When the splitting of adsorbed CO into adsorbed carbon and oxygen atoms on the molybdenum (110) surface already carrying 10.7 fluorine atoms per square nanometer (periodic surface cell of 1.12 square nanometres) is calculated with optB88-vdW//rev-vdW-DF2 (remark: the same calculation in rev-vdW-DF2 missed its lab check on clean surfaces' barriers; the layer has a lower arrangement that the search missed; any barrier to entering the layer is left out), the apparent activation barrier, referenced to the gas-phase reactant is -0.25 eV.